PET-OMAD-S (machine-learned potential) predicts that trigonal InAl₂P₃ (P3m1) ((0001) plane strained biaxially by -3.6%, remaining dimensions unchanged) has an E_strain of 35.30 meV atom⁻¹ and a half-trace of the in-plane stress tensor (compression negative) of -7.676 GPa.
PET-OMat-S+D3(BJ) (machine-learned potential) predicts that tetragonal Ba₂ZrTiO₆ (P4/mmm) (uniaxial strain ∥ [001]: +3%) has an E_strain of 5.152 meV atom⁻¹ and a uniaxial stress σ (positive in tension) of 3.080 GPa.
DFT (r2SCAN) predicts that tetragonal Hf₃Nb₂O₁₀ (I4/mmm) ((001) plane strained biaxially by +2.4%, remaining dimensions unchanged) (remark: doubtful: two programs disagree under PBEsol) has an E_strain of 24.73 meV atom⁻¹.
CHGNet 0.3.0 (machine-learned potential) gives SnGe7 (Cm) (-1% biaxial strain in the (001) plane) an E_strain of 0.347 meV atom⁻¹ and a half-trace of the in-plane stress tensor (compression negative) of -0.213 GPa.
PET-MAD-S 1.6 (machine-learned potential) gives CaCu3Zn2 (Cmmm) (-2% biaxial strain in the (010) plane) an E_strain of 5.454 meV atom⁻¹ and a half-trace of the in-plane stress tensor (compression negative) of -2.862 GPa.
PET-OMat-S (machine-learned potential) gives a sheet of In2TeSe (+2.25% biaxial strain in its plane) an E_strain of 6.934 meV atom⁻¹ and a mean in-plane 2D stress (positive = tensile) of 1.198 N/m.
MACE-MPA-0+D3(BJ) (machine-learned potential) gives monoclinic Sn₂Ge₃SiN₈ (C2) ((001) plane strained biaxially by +3.6%) an E_strain of 30.39 meV atom⁻¹ and a half-trace of the in-plane stress tensor (compression negative) of 10.47 GPa.
PET-MAD-S 1.6 (machine-learned potential) gives monoclinic In₈N₇As (Cm) ((100) plane strained biaxially by +1%) an E_strain of 2.213 meV atom⁻¹ and a half-trace of the in-plane stress tensor (compression negative) of 2.037 GPa.
PET-OMat-S (machine-learned potential) predicts that PdPtTe2 (Pmmm) (-1.5% uniaxial strain along [001]) has an E_strain of 1.073 meV atom⁻¹ and a uniaxial stress σ (positive in tension) of -0.829 GPa.
PET-OMAD-S+D3(BJ) (machine-learned potential) gives trigonal MgCdPI (P3m1) ((0001) plane strained biaxially by -1%) an E_strain of 1.970 meV atom⁻¹ and a half-trace of the in-plane stress tensor (compression negative) of -1.105 GPa.
DFT-PBEsol gives rhombohedral Sc₄Al₃N₇ (R3̄m) ((0001) plane strained biaxially by -4.5%, remaining dimensions unchanged) an E_strain of 83.16 meV atom⁻¹ and a half-trace of the in-plane stress tensor (compression negative) of -32.45 GPa.
MACE-MPA-0 (machine-learned potential) predicts that MoNi2Sn (Fm-3m) (+1.5% biaxial strain in the (001) plane) has an E_strain of -1.035 meV atom⁻¹ and a half-trace of the in-plane stress tensor (compression negative) of -0.377 GPa.
PET-OMAD-S (machine-learned potential) predicts that orthorhombic PtNiSi₂ (Pmc2₁) (uniaxial strain ∥ [010]: -2.4%) has an E_strain of 3.761 meV atom⁻¹ and a uniaxial stress σ (positive in tension) of -3.852 GPa.
DFT-PBE predicts that monoclinic Y₃AlO₆ (Cm) ([100], [010] shear strain component = +1.5%) has an E_strain of 0.901 meV atom⁻¹ and a shear component of the stress tensor of 1.422 GPa.
DFT-PBEsol gives tetragonal PbZrO₃ (lead zirconate) (P4mm) ((001) plane strained biaxially by +1.5%) an E_strain of 4.337 meV atom⁻¹ and a half-trace of the in-plane stress tensor (compression negative) of 3.369 GPa.
Stillinger-Weber (force field) predicts that a sheet of WMoTe4 (+2.4% biaxial strain in its plane) has an E_strain of 13.42 meV atom⁻¹ and a mean in-plane 2D stress (positive = tensile) of 2.298 N/m.